hybrid DFT (HSE06) run on CoCu2CsBr8 [P-1] finished: theoretical gap of one spin = 3.32 eV
DFT (r2SCAN) run on Sn2Au2LaBa [P-3m1] finished: permittivity at 633 nm (ε1) = -2.8, permittivity at 633 nm (ε2) = 11
DFT (r2SCAN) run on PtSc [Pnma] finished: wavelength (dip in reflectance) = 690 nm, reflectance (dip in reflectance) = 45 %
DFT (r2SCAN) run on AlZn2CuS4 [I-42m] finished: electron density of states mass = 0.22 m_e, effective density of conduction states at 300 K = 2.6e+18 per cm³, distance to the next conduction band = 0.49 eV, hole mass = 1.5 m_e, hole density of states mass = 1.5 m_e, effective density of valence states at 300 K = 4.7e+19 per cm³
r²SCAN+rVV10 shifted to the HSE06 gap run on NbBr5 (niobium pentabromide) [P-1] finished: refractive index at 589 nm (at 43° from c) = 2.55, refractive index at 589 nm (at 51° from a) = 2.70, refractive index at 589 nm (at 29° from b) = 3.03
DFT (r2SCAN) run on NaCs2SbF6 [R-3m] finished: nearest neighbours (Sb–F) = 2.20 Å, nearest neighbours (Na–F) = 2.21 Å, nearest neighbours (Cs–F) = 3.09 Å
r²SCAN+rVV10 run on Rb2NaNbS4 [P-1] finished: nearest neighbours (Nb–S) = 2.26 Å, nearest neighbours (Na–S) = 2.73 Å, nearest neighbours (Rb–S) = 3.25 Å
r²SCAN+rVV10 run on K3CsSe2 [Pmc2_1] finished: distance to the next valence band = 0.00 eV
r²SCAN+rVV10 run on SnHgAg2Te2S2 [C2], Sn-119 Mossbauer data finished: isomer shift against CaSnO3 or SnO2 (Sn) = 1.73 mm/s, quadrupole splitting (Sn) = 0.10 mm/s, field gradient Vzz (Sn) = -1.04 ×10²¹ V/m², field gradient's asymmetry (Sn) = 0.79
DFT (r2SCAN) run on AgNi4La2Ge3 [P-4m2] finished: permittivity at 633 nm (ε1) = -2.1, permittivity at 633 nm (ε2) = 19
DFT (r2SCAN) run on ZrIr [Cmcm] finished: mean Bader charge (Zr) = 1.70 e, mean Bader charge (Ir) = -1.70 e
DFT (r2SCAN) run on GaIr2Mg2 [Immm] finished: colour CIELAB (L*) = 79, colour CIELAB (a*) = 1, colour CIELAB (b*) = 6, colour CIELAB (C*) = 6
DFT (r2SCAN) run on VNbB3 [Cmcm] finished: reflectance (450 nm) = 50 %, reflectance (550 nm) = 56 %, reflectance (633 nm) = 57 %, reflectance (650 nm) = 58 %
DFT (r2SCAN) run on ZnGa8Al5 [I-4] finished: reflectance (450 nm) = 83 %, reflectance (550 nm) = 82 %, reflectance (633 nm) = 80 %, reflectance (650 nm) = 80 %
DFT (r2SCAN) run on FeLi4H6 [R-3c] finished: electron mass (in the ab plane) = 1.1 m_e, electron mass (along c) = 1.2 m_e
DFT (r2SCAN) run on GaTa2C [R3m] finished: elastic constant (C11) = 369 GPa, elastic constant (C12) = 119 GPa, elastic constant (C13) = 148 GPa, elastic constant (C33) = 340 GPa, elastic constant (C44) = 146 GPa, elastic constant (C14) = -26.0 GPa